DFT results

HSE06 gives the point defect Cr(In) in bixbyite indium oxide in Ia-3 (charge +2, spin 1/2, on the In site with 6 O at a mean 2.19 Å, about C2 symmetry, nucleus: In with 5 O at 2.14 to 2.17 Å, 3.47 Å from the atom with the most spin, mean of 2 alike) a NQCC of ¹¹⁵In of 253 MHz, an electric field gradient asymmetry parameter of 0.34, a net spin within the atom's Voronoi cell of 0.002 electrons, a spin-up minus spin-down s occupation in the atom's PAW sphere of 0.002 electrons and a spin-up minus spin-down p occupation in the atom's PAW sphere of 0.001 electrons.